Calculations on tetragonal Ti2SnPb3O9 in P4mm, No. 99 with PBE yield a harmonic average of the effective mass of holes over crystal directions of 0.719 mₑ, a G_VRH of 32.17 GPa, a Hill Young's modulus E_H of 83.44 GPa, an elastic constant C11 of 173.7 GPa and an elastic constant C12 of 88.80 GPa. Calculations on orthorhombic AlGa2N3 in Cmc21, No. 36 (-2.4% biaxial strain in the (001) plane) with LDA yield a harmonic average of the effective mass of holes over crystal directions of 0.598 mₑ. With r2SCAN, we obtain for monoclinic CoIn2Na3O6 in C2/m, No. 12 (remark: doubtful) a harmonic average of the effective mass of holes over crystal directions of 4.142 mₑ. With PBEsol, we obtain for triclinic MnCuO2 in P-1, No. 2 (+1.5% biaxial strain in the (001) plane) (remark: doubtful) a harmonic average of the effective mass of holes over crystal directions of 2.811 mₑ. Calculations on α-PbO2-type tin dioxide in Pbcn, No. 60 with r2SCAN (remark: doubtful) yield a harmonic average of the effective mass of holes over crystal directions of 2.236 mₑ. Calculations on orthorhombic Al3GaInP5 in Imm2, No. 44 (-1.2% biaxial strain in the (010) plane) with PBE+D4 yield a harmonic average of the effective mass of holes over crystal directions of 0.304 mₑ, a strain energy per atom of 3.006 meV atom⁻¹ and an average in-plane stress (tensile positive) of -2.002 GPa. With r2SCAN, we obtain for Ba2ZnTeO6 in Fm-3m (+2% biaxial strain in the (001) plane) a harmonic average of the effective mass of holes over crystal directions of 1.246 mₑ, a strain energy per atom of 3.259 meV atom⁻¹ and an average in-plane stress (tensile positive) of 1.918 GPa. Calculations on tetragonal SnZnO2 in P4mm, No. 99 with LDA yield a harmonic average of the effective mass of holes over crystal directions of 1.243 mₑ.